RbH2SI in Pmma, No. 51 | PBEsol+SOC | orientationally averaged effective hole mass (harmonic average): 1.393 m0
NbLaCa2O6 in R3, No. 146, -2% equibiaxial strain in (0001) | HSE06+BSE (remark: doubtful) | lowest direct exciton binding energy: 1.072 eV | photon energy of the first optically allowed exciton resonance: 4.653 eV | 589 nm refractive index with excitonic contributions included: 2.140
Nb2Li2Se3O in P3m1, No. 156 | r2SCAN | electron effective mass m*: 0.63 m0
W3Nb in Immm, No. 71 | LAK | DOS within ~0.2 eV of E_F: 0.341 states/eV per atom | average electron speed at the Fermi level: 8.150 10⁵ m/s